La₂Ni₂I (P6₃/mmc) / r2SCAN / total magnetic moment per atom 0.00 μB/atom